DFT results

PBE+D3(BJ) run on bixbyite lanthanum oxide (remark: doubtful: it includes the strain energy of another functional's geometry) finished: formation energy = -3.42 eV atom⁻¹; vs experiment: La2O3 (A-type hexagonal, P-3m1): formation enthalpy -1793.7 kJ/mol
DFT-PBE run on In2O3 (space group R3m) finished: volumetric mass density = 6.646 g/cc, mean nearest-neighbor separation = 2.147 Å, length of lattice vector a = 3.543 Å, unit cell dimension c = 19.15 Å, minimum nearest-neighbour distance for In = 2.051 Å; vs experiment: In2O3 (bcc, Ia-3): density 7.18 g/cm³
SevenNet-l3i5 (machine-learned potential) run on CoAgCu2 (space group R3m, no. 160) finished: lowest Γ-point phonon frequency excluding acoustic modes (imaginary reported as negative) = 52.44 cm⁻¹
SevenNet-l3i5 (machine-learned potential) run on GaAlO3 (space group Cm), +2% biaxial strain in the (100) plane finished: energy difference ΔE with respect to the unstrained lattice = 6.465 meV atom⁻¹, average in-plane normal stress (+ tensile, − compressive) = 4.959 GPa
vdW-DF-cx run on ZrNbSi2 (space group Pmmm, no. 47) (remark: doubtful: the k-mesh, or the interpolation on it, may be too coarse) finished: average DOS within approximately ±0.2 eV of the Fermi level = 0.565 states/eV per atom
B3PW91 run on PbGeCSi (space group P3m1, no. 156) (remark: doubtful: the step to a band edge, which was taken from another method's bands, may not hold here) finished: computed E_g = 0.00 eV
DFT-r2SCAN run on TiTaRuCu (space group F-43m, no. 216) finished: average DOS within approximately ±0.2 eV of the Fermi level = 0.672 states/eV per atom, mean Fermi velocity ⟨v_F⟩ = 2.687 10⁵ m/s
DFT-PBEsol run on InGa2P2As (space group P3m1, no. 156), external pressure of 6 GPa finished: lowest Γ-point phonon frequency excluding acoustic modes (imaginary reported as negative) = 36.61 cm⁻¹